- polar orthorhombic (Pca21) ZrO2 with Gd on 6.25% of the cation sites and compensating vacancies on 1.56% of the O sites, clamped to the polar phase's (001) plane at -1% biaxial strain, in its own lowest orientation, one quasi-random Zr30Gd2O63 cell: LDA (remark: not checked against measurements) relative energy (polar Pca2_1 film = 0) 0.0 meV per formula unit